First-principles data

- RhPtNiAl₃ (P3m1, #156), (0001)-plane biaxial strain: -3%: MACE-MPA-0 (machine-learned potential) atomic volume 13 Å^3/atom
- YCu₄Zn₂ (I4/mmm, #139), (001)-plane biaxial strain: +0.75%: r2SCAN+SOC atomic volume 15 Å^3/atom
- In₆Al₂N₅As₃ (Cm, #8): HSE06 hybrid DFT atomic volume 18 Å^3/atom
- ZrRuGa (Imma): r2SCAN+SOC atomic volume 16 Å^3/atom